First-principles data

hydroxylated α-Al2O3 (0001) slab with 15.3 bridging OH per square nanometre, one impact of a neutral 50 eV Ar atom, incident along the normal, on a line that passes 1.44 Å from H 0.8 Å above the top and 0.95 Å from O at the top, slab at 0 K
functional: r2SCAN molecular dynamics
remark: one trajectory, not a mean
largest depth attained by Ar along the inward normal from the uppermost host atom (negative above it): 1.66 angstrom
minimum over time of the distance from the projectile to the nearest Al atom: 1.71 angstrom
minimum over time of the distance from the projectile to the nearest H atom: 1.52 angstrom
minimum over time of the distance from the projectile to the nearest O atom: 1.57 angstrom

adsorbate-free buckled-dimer Ge(100)-p(2×2) surface, one impact of a neutral 50 eV Ar atom, incident along the normal, aimed at a point 0.1 Å from the highest Ge atom, on a line that passes 0.10 Å from Ge at the top and 1.87 Å from Ge 1.6 Å below the top, slab at 0 K
functional: r2SCAN molecular dynamics
remark: the slab is thin for this impact; one trajectory, not a mean
largest depth attained by Ar along the inward normal from the uppermost host atom (negative above it): -1.11 angstrom

adsorbate-free W(110), one impact of a neutral 75 eV Ar atom, incident along the normal, aimed at a point 0.1 Å from the highest W atom, on a line that passes 0.10 Å from W at the top and 1.48 Å from W 2.1 Å below the top, slab at 0 K
functional: r2SCAN molecular dynamics
remark: one trajectory, not a mean
largest depth attained by Ar along the inward normal from the uppermost host atom (negative above it): -1.15 angstrom
minimum over time of the distance from the projectile to the nearest W atom: 1.23 angstrom
max. recoil KE of any W slab atom: 38.63 eV

uncovered MgO(100) substrate, one impact of a neutral 50 eV Ar atom, incident along the normal, aimed at a point 0.1 Å from the highest atom, which is O, on a line that passes 0.09 Å from O at the top and 0.10 Å from Mg 2.1 Å below the top, slab at 0 K
functional: PBEsol molecular dynamics
remark: not checked against measurements; one trajectory, not a mean
largest depth attained by Ar along the inward normal from the uppermost host atom (negative above it): 0.63 angstrom
maximum kinetic energy of any recoiling slab atom: 20.05 eV

initially clean buckled-dimer Si(100)-p(2×2) with 10.2 Cl atoms added per nm², one impact of a neutral 15 eV Ar atom, incident along the normal, on a line that passes 1.55 Å from Cl 0.7 Å below the top and 1.81 Å from Cl 1.9 Å below the top, slab at 0 K
functional: r2SCAN molecular dynamics
remark: one trajectory, not a mean
largest depth attained by Ar along the inward normal from the uppermost host atom (negative above it): 2.97 angstrom
minimum over time of the distance from the projectile to the nearest Cl atom: 2.07 angstrom
minimum over time of the distance from the projectile to the nearest Si atom: 2.64 angstrom

a-SiO2 with 1.4 free OH/nm², one impact of a neutral 50 eV Ar atom, incident at 75° from the normal, on a line that passes 1.09 Å from O 0.7 Å below the top and 0.87 Å from Si 1.7 Å below the top, slab at 0 K
functional: r2SCAN molecular dynamics
remark: one trajectory, not a mean; a learned potential made the glass
largest depth attained by Ar along the inward normal from the uppermost host atom (negative above it): 0.42 angstrom
minimum over time of the distance from the projectile to the nearest H atom: 2.67 angstrom
minimum over time of the distance from the projectile to the nearest O atom: 1.61 angstrom
minimum over time of the distance from the projectile to the nearest Si atom: 1.50 angstrom

hydroxylated monoclinic HfO2(001), with 7.6 bridging OH per nm², after adding 7.6 HF per nm², one impact of a neutral 25 eV Ar atom, incident along the normal, on a line that passes 1.80 Å from H 0.1 Å above the top and 0.96 Å from F 0.9 Å below the top, slab at 0 K
functional: r2SCAN molecular dynamics
remark: one trajectory, not a mean
largest depth attained by Ar along the inward normal from the uppermost host atom (negative above it): 1.19 angstrom
minimum over time of the distance from the projectile to the nearest F atom: 1.68 angstrom
minimum over time of the distance from the projectile to the nearest H atom: 1.97 angstrom
minimum over time of the distance from the projectile to the nearest Hf atom: 2.21 angstrom
minimum over time of the distance from the projectile to the nearest O atom: 2.01 angstrom